Computed values

bare Mo(110) surface, surface Mo atom (bonded to H and 10 Mo, and to Si of the adsorbate; level with the adsorbate-free surface's top heavy atom; one of 2 alike) beside intact adsorbed SiH3(NMe2), adsorbed at a surface density of 0.89 × 10¹⁴ per cm² by r2SCAN+rVV10 (remark: at best metastable, as a reacted form is lower) → bond length Mo-H 1.82 Å, shortest bond length Mo-Mo 2.71 Å, longest bond length Mo-Mo 3.16 Å, bond length Mo-Si (to the adsorbate) 2.54 Å